Simulation summary

silver metasilicate (space group P212121) was studied in PBEsol, where its computed minimum direct energy gap equals 0.595 eV. Within r2SCAN, Al2GaSc2N5 (space group I-4m2) is found to have a m_e* of 0.83 m0. Within SCAN+rVV10, VZrHfSe6 (space group R3) is found to have a DOS near E_F (about ±0.2 eV) of 0.504 states/eV per atom, a spin polarization around the Fermi energy of 73.86 % and a largest single-site spin moment (m_max) of 1.537 μ_B. Within r2SCAN, BaYMn4P4 (space group P4/mmm) (at 6 GPa) (remark: doubtful) is found to have a V/N of 15.8 Å3/atom. PbBa4SeI2 (space group P2/m) (biaxially strained by -1.5% in the (001) plane) was studied in PBEsol, where its E_strained − E_unstrained equals 2.192 meV atom⁻¹ and its average in-plane stress (σ_xx + σ_yy)/2 (tensile > 0) equals -0.494 GPa. Within LDA, MoZr2Ge2Si4 (space group C222) is found to have a DOS near E_F (about ±0.2 eV) of 0.279 states/eV per atom. GaY2Sc2N5 (space group R-3m) was studied in HSE06, where its computed minimum direct energy gap equals 2.114 eV, its Voigt–Reuss–Hill shear modulus equals 99.41 GPa, its isotropic Young's modulus in the Voigt–Reuss–Hill (VRH) scheme equals 255.2 GPa, its C11 equals 353.6 GPa, its C12 equals 140.7 GPa and its C13 equals 93.19 GPa. Within PBEsol+DMFT, VTaSi3C5 (space group P3m1) is found to have a largest paramagnetic-state d-shell local moment at long times of 0.184 μ_B, a max. instantaneous d moment of 1.664 μ_B and a m*/m_band of 1.115. Within PET-OMat-S (machine-learned potential), NbSc2Sb (space group P4/mmm) is found to have a lowest optical phonon frequency at Γ (imaginary shown as negative) of 124.5 cm-1. Within rev-vdW-DF2, MoHf2Se4Te2 (space group P-6m2) (in the unit cell of W2MoSe4Te2) is found to have a DOS near E_F (about ±0.2 eV) of 0.357 states/eV per atom. BiPbAu (space group F-43m) was studied in MACE-MPA-0 (machine-learned potential), where its Voigt–Reuss–Hill shear modulus equals 9.59 GPa, its isotropic Young's modulus in the Voigt–Reuss–Hill (VRH) scheme equals 27.08 GPa, its ΔE (vs. P3m1 phase) equals -31.47 meV atom⁻¹, its polycrystalline Poisson's ratio ν (Hill average) equals 0.412, its speed of sound (longitudinal, polycrystalline) equals 2.364 km s⁻¹ and its transverse sound velocity v_t of the polycrystalline aggregate equals 0.914 km s⁻¹. NiCo4RuNb4 (space group P4/mmm) was studied in PBEsol, where its spin polarization around the Fermi energy equals 12.31 %. CoC4N2H4I2 (space group Cmmm) was studied in rVV10 (remark: without LO-TO splitting), where its highest Γ-point phonon frequency equals 3170 cm-1. Within r2SCAN, Ir3Ba2O8 (space group C2/m) (biaxially strained by +2.4% in the (001) plane) is found to have an E_strained − E_unstrained of 7.824 meV atom⁻¹ and an average in-plane stress (σ_xx + σ_yy)/2 (tensile > 0) of 3.589 GPa. Within r2SCAN, Cs2HgSe2 (space group C2/m) (-1.2% biaxial strain in the (001) plane) (remark: doubtful) is found to have a m_e* of 0.41 m0. La2S2HF (space group P-6m2) (in the unit cell of La2Se2HF) was studied in TASK, where its computed minimum direct energy gap equals 3.588 eV.